We ran PBEsol on cubic TiPtSi (F-43m) (at the lattice parameters of HfPtSi) and found that its average nearest-neighbor distance is 2.614 Å and its mean Ti-site bond distance (CN = 4) is 2.614 Å. We ran PBE on cubic LaFe4P12 (Im-3) (under uniaxial strain of -2.4% in the [111] direction) and found that its electronic density of states near the Fermi level (within about 0.4 eV) is 0.303 states/eV per atom, its strain-induced change in total energy is 7.298 meV per atom and its σ (uniaxial, tension positive) is -6.867 GPa. We ran PBE on orthorhombic ordered Zn0.5Hg0.5S0.75Se0.25 (Pmm2) (under uniaxial strain of -1.6% in the [100] direction) and found that its mean atomic volume is 24.1 Å3/atom. We ran r2SCAN on CsCl-type CoTi and found that its electronic density of states near the Fermi level (within about 0.2 eV) is 0.603 states/eV per atom, its avg. Fermi velocity v_F is 4.181 10⁵ m/s, its spin polarization around the Fermi energy is 64.86 % and its largest local magnetic moment (spin contribution) is 1.364 Bohr magnetons. We ran PBE on argutite (GeO2) (applied [110]–[001] shear of +1.5%) and found that its m_e* is 0.21 mₑ. We ran PBEsol on tetragonal SrCaPBr (P4/mmm) and found that its wavenumber of the lowest-lying optical phonon at the Brillouin zone centre (negative if imaginary) is 68.61 cm⁻¹. We ran r2SCAN on rhombohedral W2CAl (R-3m) and found that its mean atomic volume is 13.2 Å3/atom. When L12 Ni3Ge (Pm-3m) is calculated with PBE, the Hill-averaged Poisson ratio is 0.304, the v_L (polycrystal) is 5.860 km/s, the polycrystalline transverse sound velocity is 3.110 km/s and the elastic-constant Debye temperature T_D is 459.2 K.